According to r2SCAN+rVV10, Hf3GeO8 [I-42m] (face: (0 0 1)) has a surface energy of the most stable (001) termination of 1.56 J m-2.